DFT results

Task: estimate the MACE-MPA-0 (machine-learned potential) result for Cu (space group Fm-3m).
Answer: shear modulus (VRH average) 45.75 GPa, Young's modulus (Voigt–Reuss–Hill average) 122.9 GPa, elastic stiffness c11 157.6 GPa, elastic stiffness c12 117.4 GPa and elastic stiffness c44 78.56 GPa
When it is measured, the shear modulus is 46 GPa (99.90% pure), the Young's modulus is 117 GPa (bulk material), the C11 is 169 GPa (cubic, single crystal, 298 K, adiabatic), the C12 is 122.5 GPa (fcc) and the C44 is 75.4 GPa (cubic, single crystal, 298 K).

Q: What does GFN1-xTB (tight binding) give for WZ aluminum arsenide (with the lattice vectors of GaAs)?
A: The shear modulus (VRH average) is 25.51 GPa, the Young's modulus (Voigt–Reuss–Hill average) is 60.84 GPa, the elastic stiffness c11 is 69.56 GPa, the elastic stiffness c12 is 18.12 GPa, the elastic stiffness c13 is 8.81 GPa and the elastic stiffness c33 is 86.44 GPa.
Measurements on unstrained AlAs (F-43m) find a shear modulus of 44 GPa and a Young's modulus of 116 GPa.

Task: estimate the PET-MAD-S 1.6 (machine-learned potential) result for ZrHfN2 (space group P4/mmm) (with the lattice vectors of ZrTiN2).
Answer: shear modulus (VRH average) 149.7 GPa, Young's modulus (Voigt–Reuss–Hill average) 386.7 GPa, elastic stiffness c11 493.5 GPa, elastic stiffness c12 317.9 GPa, elastic stiffness c13 109.0 GPa and elastic stiffness c33 724.7 GPa

Task: estimate the DFT-LDA result for cubic perovskite cesium tin tribromide.
Answer: shear modulus (VRH average) 10.31 GPa, Young's modulus (Voigt–Reuss–Hill average) 27.79 GPa, elastic stiffness c11 70.68 GPa, elastic stiffness c12 10.38 GPa, elastic stiffness c44 4.02 GPa and Poisson's ratio (Voigt–Reuss–Hill average) 0.348

Task: estimate the PET-MAD-S 1.6 (machine-learned potential) result for In2Al2PBi3 (space group Pmm2).
Answer: shear modulus (VRH average) 23.02 GPa and Young's modulus (Voigt–Reuss–Hill average) 59.10 GPa

Task: estimate the PBE+D3(BJ) result for vanadium(II) bromide (space group P-3m1) (remark: not the ground state).
Answer: shear modulus (VRH average) 13.85 GPa, Young's modulus (Voigt–Reuss–Hill average) 35.02 GPa, elastic stiffness c11 70.77 GPa, elastic stiffness c12 19.76 GPa, elastic stiffness c13 11.33 GPa and elastic stiffness c33 25.75 GPa

Q: What does DFT (PBEsol) give for In3P2Sb (space group I-4m2) (with the lattice vectors of In3As2Sb)?
A: The shear modulus (VRH average) is 25.61 GPa, the Young's modulus (Voigt–Reuss–Hill average) is 63.33 GPa, the elastic stiffness c11 is 78.40 GPa, the elastic stiffness c12 is 14.43 GPa, the elastic stiffness c13 is 27.90 GPa and the elastic stiffness c33 is 63.51 GPa.

Task: estimate the EAM (force field) result for fcc metallic lead.
Answer: shear modulus (VRH average) 8.52 GPa, Young's modulus (Voigt–Reuss–Hill average) 24.03 GPa, elastic stiffness c11 49.53 GPa, elastic stiffness c12 42.32 GPa and elastic stiffness c44 14.96 GPa
Experiment gives Pb (Fm-3m) a shear modulus of 5.59 GPa (cast), a Young's modulus of 16 GPa, a C11 of 49.5 GPa (single crystal, 298 K, adiabatic), a C12 of 40.3 GPa (single crystal, 298 K) and a C44 of 14.98 GPa (fcc, single crystal, 296 K).